{"formula": "Sc3In2Al", "sg": "P4/mmm", "xc": "LAK", "density of states within about 0.4 eV of the Fermi level [states/eV per atom]": 0.721}